When magnesium telluride (MgTe) (No. 59) (temperature: 300 K) is calculated with r2SCAN+rVV10, the frequency below which heat is carried (50%) is 36 cm-1 and the frequency below which heat is carried (90%) is 90 cm-1.

We ran r²SCAN on Rb3Sn2(SO4)2Cl3 (C2/m) and found that its vibrational free energy (50 K) is 61 meV/atom, its vibrational free energy (100 K) is 56 meV/atom, its vibrational free energy (200 K) is 36 meV/atom, its vibrational free energy (298 K) is 8 meV/atom, its vibrational free energy (600 K) is -115 meV/atom and its vibrational free energy (1000 K) is -333 meV/atom.

When p-type conduction in Ba2AlSbO6 (No. 225) is calculated with r2SCAN+SOC, the Seebeck coefficient at 900 K (doping 1e+18 per cm³) is 841 μV/K, the Seebeck coefficient at 900 K (doping 1e+19 per cm³) is 643 μV/K, the Seebeck coefficient at 900 K (doping 1e+20 per cm³) is 445 μV/K and the Seebeck coefficient at 900 K (doping 1e+21 per cm³) is 248 μV/K.

We ran r2SCAN+U on Ca2CoWO6 (No. 146) and found that its spontaneous polarisation is 28.4 μC/cm² and its switching barrier upper bound is 1.0 meV/atom.

We ran r²SCAN on Ag2CdGeS4 (Pna21) and found that its rms displacement along one axis at 298 K (Ag) is 0.187 Å, its rms displacement along one axis at 298 K (Cd) is 0.143 Å, its rms displacement along one axis at 298 K (Ge) is 0.106 Å and its rms displacement along one axis at 298 K (S) is 0.130 Å.

We ran r²SCAN on URh2B2C (No. 139) and found that its volume is 12.3 Å³/atom.

When Cu2MgO4 (No. 88) is calculated with r²SCAN, the vibrational free energy (50 K) is 72 meV/atom, the vibrational free energy (100 K) is 71 meV/atom, the vibrational free energy (200 K) is 63 meV/atom, the vibrational free energy (298 K) is 49 meV/atom, the vibrational free energy (600 K) is -28 meV/atom and the vibrational free energy (1000 K) is -187 meV/atom.

When chromium uranate (CrUO4) (No. 60) is calculated with HSE, the electronic permittivity is 5.13, the refractive index is 2.26, the birefringence is 0.093, the reflectance below the gap is 0.150 and the electronic polarisability is 10.2 Å³ per formula unit.